Simulation summary

ZrW2N4 (Pbcn)
functional: r2SCAN
ΔE_f: -1.13 eV atom⁻¹

KLa2Ga3Ge5As4O2 (P21/m), temperature: 300
functional: r2SCAN
lattice thermal conductivity along the most conductive direction at 300 K (BTE, r2SCAN): 9.15 W m⁻¹ K⁻¹
r2SCAN-BTE orientationally averaged lattice thermal conductivity at 300 K in the isotopically pure limit: 6.62 W m⁻¹ K⁻¹
4-phonon to total scattering rate ratio for heat-carrying modes (phonon BTE, r2SCAN, 300 K): 7.5 %
Λ at κ_cum/κ_L = 0.5 (r2SCAN phonon BTE, 300 K): 35.4 nm
r2SCAN phonon thermal conductivity in the a direction at 300 K from Boltzmann transport theory: 8.11 W m⁻¹ K⁻¹
r2SCAN lattice thermal conductivity κ_L in the b direction at 300 K from the phonon Boltzmann equation: 9.15 W m⁻¹ K⁻¹

Ag2BeSiO4 (C2221)
functional: r2SCAN
elastic shear modulus: 41 GPa
Young modulus: 113 GPa

NbGe (Cmcm)
functional: r2SCAN
elastic shear modulus: 53 GPa
Young modulus: 144 GPa

LiCuB3N3I2 (P2)
functional: r²SCAN+rVV10
volumetric mass density: 3.79 g/cm^3
energy relative to competing phases: 26 meV/atom
cohesive energy (E_coh): 5.33 eV atom⁻¹

NaW2N3 (R-3m)
functional: r2SCAN
ΔE_f: -0.59 eV atom⁻¹

Cs4GaAlBi4 (Pnma)
functional: r2SCAN
average volume per atom: 46.2 Å³/atom

CdI2-type SiS2 (P-3m1)
functional: r²SCAN+rVV10
volumetric mass density: 2.79 g/cm^3
cohesive energy (E_coh): 4.31 eV atom⁻¹
measured: SiS2 (Ibam): density 2020 kg/m³ (298 K), cohesive energy 4.21 eV per atom (heats of formation)

1T-SiTe2
functional: r²SCAN+rVV10
magnetic moment per atom: 0.00 μ_B/atom

SrCuAsF (P4/nmm)
functional: r²SCAN+rVV10, from the optical spectrum
free-carrier plasma frequency ω_p: 3.51 eV

Tl2SnCl6 (Fm-3m)
functional: r²SCAN with the gap of HSE06, with independent particles
thin-film extinction coefficient (k) at λ = 193 nm: 0.60
n_film(193 nm): 2.94

Tl2SrTiS4 (P21212)
functional: r²SCAN+rVV10
volumetric mass density: 5.24 g/cm^3
energy relative to competing phases: 37 meV/atom
cohesive energy (E_coh): 4.32 eV atom⁻¹

Ge2Si5As (P-3m1)
functional: r²SCAN+D4
volumetric mass density: 3.52 g/cm^3
energy relative to competing phases: 29 meV/atom

NbW8Bi (P4/nmm)
functional: a learned potential, on a structure that the potential relaxed and DFT didn't
V_MLIP (MLIP-relaxed geometry, not DFT-relaxed): 17.45 Å³/atom
MLIP formation energy (MLIP-relaxed structure, no DFT relaxation): 0.030 eV atom⁻¹
ML-potential decomposition energy (negative if stable, structure relaxed by the potential and not by DFT): 57 meV/atom

SiO2 (Pm)
functional: r2SCAN
elastic shear modulus: 29 GPa
Young modulus: 62 GPa
measured: SiO2 (amorphous): Young's modulus 75 GPa (fibre); SiO2 (amorphous, vitreous): shear modulus 31 GPa (298 K)

Sr2BiF2 (I4/mmm)
functional: r²SCAN+rVV10
average volume per atom: 23.4 Å³/atom